Ni5Ga3/3C-SiC(110) metal-semiconductor junction by r2SCAN with HSE06 band edges (remark: this method failed its lab check) → Schottky barrier to the conduction band 0.65 eV, Schottky barrier to the valence band 1.57 eV
BaSi/Si(001) metal-semiconductor junction, with segregated W by r2SCAN with HSE06 band edges (remark: this method failed its lab check) → Schottky barrier to the conduction band 0.36 eV, Schottky barrier to the valence band 0.76 eV
Ce(111) in contact with K-terminated cubic perovskite-type KMgF3(001) by r2SCAN+rVV10 with HSE06 band edges → Schottky barrier to the conduction band 2.51 eV
cubic RuAl(110)/tetragonal InGaAs2(100) [zincblende (110)] Schottky contact by r2SCAN+rVV10 with HSE06 band edges (remark: this method failed a lab check: a barrier's change between two metals on one substrate) → Schottky barrier to the conduction band -0.07 eV, Schottky barrier to the valence band 0.63 eV
VSi2/Si(001) metal-semiconductor junction, with segregated Zn by r2SCAN with HSE06 band edges (remark: this method failed its lab check) → Schottky barrier to the conduction band 0.65 eV, Schottky barrier to the valence band 0.47 eV
Sn_Si substitutional impurity at the NiSi2(110)∥Si(110) interface, incorporated dose: 1.59x10^14 at/cm2 by HSE06 (remark: an idealized interface; the same calculation in r2SCAN failed its lab check) → barrier height for electrons (ΦB,n) 0.40 eV, valence-band Schottky barrier 0.75 eV
V3Sn/c-BN(001) metal-semiconductor junction by r2SCAN with HSE06 band edges (remark: this method failed its lab check) → Schottky barrier to the conduction band 2.93 eV, Schottky barrier to the valence band 2.86 eV
face-centered cubic Rh(100)/trigonal HfSe2(0001) Schottky contact by r2SCAN+rVV10 with HSE06 band edges (remark: this method failed a lab check: a barrier's change between two metals on one substrate) → Schottky barrier to the conduction band 0.20 eV, Schottky barrier to the valence band 0.80 eV
Gd5Si3/6H-SiC(000-1) metal-semiconductor junction by r2SCAN with HSE06 band edges (remark: this method failed its lab check; 4f levels left out) → Schottky barrier to the conduction band 2.19 eV, Schottky barrier to the valence band 0.72 eV
cubic V3Sb(100)/hexagonal CdS(11-20) Schottky contact by r2SCAN+rVV10 with HSE06 band edges (remark: this method failed a lab check: a barrier's change between two metals on one substrate) → Schottky barrier to the conduction band 0.36 eV, Schottky barrier to the valence band 1.83 eV
Pd(001) in contact with TiO2-terminated cubic perovskite-type BaTiO3(001) by r2SCAN+rVV10 with HSE06 band edges → Schottky barrier to the conduction band 0.51 eV
Cu3Au(111) in contact with SrO-terminated cubic perovskite-type SrTiO3(001) by r2SCAN+rVV10 with HSE06 band edges → Schottky barrier to the conduction band 1.37 eV
Ta2Si/Si(001) metal-semiconductor junction, with segregated Cl by r2SCAN with HSE06 band edges (remark: this method failed its lab check) → Schottky barrier to the conduction band 0.33 eV, Schottky barrier to the valence band 0.79 eV
HfRu/BAs(110) metal-semiconductor junction by r2SCAN with HSE06 band edges (remark: this method failed its lab check) → Schottky barrier to the conduction band 1.48 eV, Schottky barrier to the valence band 0.29 eV
orthorhombic AuSn4(010)/hexagonal CdS(10-10) Schottky contact by r2SCAN+rVV10 with HSE06 band edges (remark: this method failed a lab check: a barrier's change between two metals on one substrate) → Schottky barrier to the conduction band 0.18 eV, Schottky barrier to the valence band 2.01 eV
Zn/Cd2SeTe(110) metal-semiconductor junction by r2SCAN with HSE06 band edges (remark: this method failed a lab check: a barrier's change between two contacts on one III–V crystal; this method failed a lab check: a barrier's change between two nitrides or other such compounds on Si or Ge) → Schottky barrier to the conduction band 0.08 eV, Schottky barrier to the valence band 1.02 eV
VPt2/Si(111) metal-semiconductor junction by r2SCAN with HSE06 band edges (remark: this method failed its lab check) → Schottky barrier to the conduction band 0.75 eV, Schottky barrier to the valence band 0.37 eV
CrSi2-type NbGe2(10-10)/tetragonal AlGaAs2(100) [zincblende (110)] Schottky contact by r2SCAN+rVV10 with HSE06 band edges (remark: this method failed a lab check: a barrier's change between two metals on one substrate) → Schottky barrier to the conduction band 0.89 eV, Schottky barrier to the valence band 0.86 eV
tetragonal ZrSiSe(001)/cubic HfO2(111) Schottky contact by r2SCAN+rVV10 with HSE06 band edges (remark: this method failed a lab check: a barrier's change between two metals on one substrate) → Schottky barrier to the conduction band 2.44 eV, Schottky barrier to the valence band 2.99 eV
film of amorphous Ga0.6Y0.4O0.91N0.39 on InGaAs2 by r2SCAN with hybrid band edges (remark: a learned potential made the glass; this method failed its lab check) → conduction-band offset ΔEc (Ga0.6Y0.4O0.91N0.39 minus InGaAs2) 1.586 eV, valence-band offset ΔEv (barrier for holes from InGaAs2 into Ga0.6Y0.4O0.91N0.39) 1.712 eV
RuO2 on BP(001) by r2SCAN with HSE06 band edges (remark: this method failed a lab check: a barrier's change between two contacts on one III–V crystal; this method failed a lab check: a barrier's change between two nitrides or other such compounds on Si or Ge) → Schottky barrier to the conduction band 1.38 eV, Schottky barrier to the valence band 0.57 eV
Hf2Ni/GaN(10-10) metal-semiconductor junction by r2SCAN with HSE06 band edges (remark: this method failed its lab check) → Schottky barrier to the conduction band 0.57 eV, Schottky barrier to the valence band 2.59 eV
I4/mmm Pt2Si(101) on I41/amd GdVO4(110) by r2SCAN+rVV10 with HSE06 band edges (remark: this method failed a lab check: a barrier's change between two metals on one substrate; 4f levels left out) → Schottky barrier to the conduction band 0.53 eV, Schottky barrier to the valence band 3.93 eV
cubic MgPd(110)/monoclinic BaBiO3(111) Schottky contact by r2SCAN+rVV10 with HSE06 band edges (remark: this method failed a lab check: a barrier's change between two metals on one substrate) → Schottky barrier to the conduction band -0.20 eV, Schottky barrier to the valence band 0.79 eV
Pm-3m YAg(100) on P21/m V2O5(001) by r2SCAN+rVV10 with HSE06 band edges (remark: this method failed a lab check: a barrier's change between two metals on one substrate) → Schottky barrier to the conduction band 0.21 eV, Schottky barrier to the valence band 2.62 eV
Hf5Si3/Si(001) metal-semiconductor junction, with segregated As by r2SCAN with HSE06 band edges (remark: this method failed its lab check) → Schottky barrier to the conduction band 0.26 eV, Schottky barrier to the valence band 0.86 eV
TiSi2(001) (Fddd)/hexagonal CdS(0001)A Schottky contact by r2SCAN+rVV10 with HSE06 band edges (remark: this method failed a lab check: a barrier's change between two metals on one substrate) → Schottky barrier to the conduction band 0.25 eV, Schottky barrier to the valence band 1.94 eV
CuGa2/GaP(001) metal-semiconductor junction by r2SCAN with HSE06 band edges (remark: this method failed its lab check) → Schottky barrier to the conduction band 1.28 eV, Schottky barrier to the valence band 0.95 eV
MoNi3/GaAs(001) metal-semiconductor junction by r2SCAN with HSE06 band edges (remark: this method failed its lab check) → Schottky barrier to the conduction band 0.72 eV, Schottky barrier to the valence band 0.51 eV
Mo3Si/Si(111) metal-semiconductor junction by r2SCAN with HSE06 band edges (remark: this method failed its lab check) → Schottky barrier to the conduction band 0.62 eV, Schottky barrier to the valence band 0.49 eV
ScAg4/Si(111) metal-semiconductor junction by r2SCAN with HSE06 band edges (remark: this method failed its lab check) → Schottky barrier to the conduction band 0.19 eV, Schottky barrier to the valence band 0.93 eV
D03 LaMg3(110)/cubic AlP(110) Schottky contact by r2SCAN+rVV10 with HSE06 band edges (remark: this method failed a lab check: a barrier's change between two metals on one substrate) → Schottky barrier to the conduction band 0.48 eV, Schottky barrier to the valence band 1.78 eV